Calculated properties

According to r²SCAN, an O atom (bonded to 1 Ga and 2 Zn; 2.74 Å from the defect) at interstitial H (charge -1; as a hydroxyl; nearest metals Ga at 2.4 Å, Zn at 2.5 Å, Ga at 2.5 Å, Zn at 2.7 Å and Zn at 2.8 Å) in a-InGaZnO$_{4}$ obtained at a quenching rate of 3 K ps⁻¹ (remark: such values missed their lab check; a learned potential made the glass; it may ionize in a larger cell; metals trap two of the electrons, and in HSE06 such forms are almost never as stable as charge +1; includes a lasting rearrangement of the glass) has a ¹⁷O quadrupolar coupling constant C_Q of 4.98 MHz and an electric field gradient asymmetry parameter of 0.46.